DFT results

PBE+D3(BJ) run on rhombohedral ordered AlP0.75As0.25 (space group R3m), Ge_As, 1 out of 4 finished: substitution energy = 1.80 eV
DFT-LDA run on trigonal TiSn2S3Se3 (space group P3m1), Bi_Sn (site 2 of 2), 1 out of 8 (remark: doubtful: it includes the strain energy of another functional's geometry) finished: substitution energy = 1.20 eV